Calculated properties

| crystal | symmetry | system | theory | remark | result | experiment |
|---|---|---|---|---|---|---|
| rhombohedral Zr3Sn3N8 | R3, #146 | - | BLYP | doubtful | harmonic mean of the directional hole effective masses 2.497 m0 | - |
| Ba2PbTiO6 | Pmm2 | -3.6% uniaxial strain along [100], other dimensions held | DFT (PBEsol) | doubtful | harmonic mean of the directional hole effective masses 2.282 m0 | - |
| 3C-SiC | F-43m, #216 | ε_[001] = +2.4%, uniaxial | DFT-LDA | - | harmonic mean of the directional hole effective masses 0.503 m0 | unstrained SiC (3C, F-43m): hole mass = 0.45 m_e |
| orthorhombic CuHgSBr | Pmma, #51 | +2% biaxial strain parallel to (100) | DFT (PBE) | doubtful | harmonic mean of the directional hole effective masses 1.130 m0 | - |
| trigonal Zn8S7Se | P3m1, #156 | - | DFT (PBE) | - | harmonic mean of the directional hole effective masses 0.439 m0 | - |
| GaTe | - | 2D form, biaxial in-plane strain ε = -0.75% | DFT (PBE) | - | harmonic mean of the directional hole effective masses 2.155 m0; strain energy Es 1.104 meV/atom; mean normal membrane stress (tension positive) -0.539 N/m | - |
| monoclinic LiGaSiO4 | C2/m, #12 | - | DFT (r2SCAN) | doubtful | harmonic mean of the directional hole effective masses 1.762 m0 | - |
| orthorhombic Ca4PSbO | Amm2, #38 | Amm2 ordered phase, 67% dissimilar pairs | DFT (r2SCAN) | - | harmonic mean of the directional hole effective masses 0.422 m0 | - |
| Zr2SSe3 | - | 2D form | r2SCAN+rVV10 | - | harmonic mean of the directional hole effective masses 0.227 m0 | - |
| monoclinic In4P3As | Cm, #8 | - | DFT (PBEsol) | doubtful: the gap is so narrow that the bands may be inverted | harmonic mean of the directional hole effective masses 0.068 m0 | - |
| cubic ZrI4 | P-43m, #215 | -2% biaxial strain parallel to (001) | rev-vdW-DF2 | doubtful | harmonic mean of the directional hole effective masses 1.102 m0 | - |
| monoclinic TiSiO4 | P21/c, #14 | same cell size and shape as SnSiO4 | DFT (r2SCAN) | - | harmonic mean of the directional hole effective masses 1.828 m0 | - |
| AgAlO2 | P63/mmc | +1.5% biaxial strain in the (0001) plane, other dimensions held | PBE+D3(BJ) | doubtful | harmonic mean of the directional hole effective masses 2.442 m0 | - |
| LaLu3O6 | P3m1 | - | DFT (r2SCAN) | doubtful | harmonic mean of the directional hole effective masses 1.421 m0 | - |
| rhombohedral Ge5Si9 | R3m, #160 | +1% biaxial strain in (10-10), no Poisson relaxation | DFT (PBEsol) | doubtful: the gap is so narrow that the bands may be inverted | harmonic mean of the directional hole effective masses 0.159 m0 | - |
| rhombohedral K4HgP2 | R-3m, #166 | - | DFT (PBE) | doubtful | harmonic mean of the directional hole effective masses 2.252 m0 | - |
| Mo2S3Te | - | 2D form, biaxial in-plane strain ε = +3% | DFT (r2SCAN) | - | harmonic mean of the directional hole effective masses 1.885 m0; strain energy Es 24.50 meV/atom; mean normal membrane stress (tension positive) 4.154 N/m | - |
| tetragonal LuNbO4 | P-4m2, #115 | pressurized to 16 GPa | PW91 | - | harmonic mean of the directional hole effective masses 1.316 m0 | - |
| rutile-type SiO2 | - | pressurized to 8 GPa | PBEsol+D3(BJ) | - | harmonic mean of the directional hole effective masses 1.209 m0 | - |
| Sr2HfSnO6 | C2/m | - | TPSS | doubtful | harmonic mean of the directional hole effective masses 2.071 m0 | - |
| HfZrSeS3O2 | - | sheet, -1% biaxial strain in its plane | DFT (PBE) | - | harmonic mean of the directional hole effective masses 0.362 m0; strain energy Es 1.952 meV/atom; mean normal membrane stress (tension positive) -1.329 N/m | - |
| HfTi2SiO8 | Pmmm | at 2.5 GPa | DFT (r2SCAN) | - | harmonic mean of the directional hole effective masses 2.238 m0 | - |
| cubic LiPb2O6I | Fm-3m, #225 | - | optB88-vdW | doubtful | harmonic mean of the directional hole effective masses 1.824 m0 | - |
| monoclinic YLuTa2O8 | P2, #3 | +2.4% biaxial strain in (010), no Poisson relaxation | DFT (PBEsol) | - | harmonic mean of the directional hole effective masses 1.598 m0; strain energy Es 17.21 meV/atom; mean in-plane stress (negative in compression) 9.542 GPa | - |
| B4N3P | Imm2 | - | rSCAN | doubtful | harmonic mean of the directional hole effective masses 0.421 m0 | - |
| hexagonal HgZnS2 | P63mc, #186 | - | WC | - | harmonic mean of the directional hole effective masses 0.132 m0 | - |
| trigonal KNaCl2 | P-3m1, #164 | -0.75% biaxial strain parallel to (0001) | TASK | - | harmonic mean of the directional hole effective masses 1.948 m0 | - |
| spinel CdY2S4 | - | - | SCAN | - | harmonic mean of the directional hole effective masses 0.562 m0 | - |
| SiGe5N8 | Pm | - | DFT (PBE) | doubtful | harmonic mean of the directional hole effective masses 8.626 m0 | - |
| orthorhombic BiNbO4 | Cmmm, #65 | - | rSCAN | - | harmonic mean of the directional hole effective masses 0.373 m0 | - |
| Ga2PAs | P3m1 | - | DFT (PBE) | - | harmonic mean of the directional hole effective masses 0.171 m0 | - |
| rhombohedral Mg4MnO5 | R-3m, #166 | - | PBEsol+U | doubtful | harmonic mean of the directional hole effective masses 3.443 m0 | - |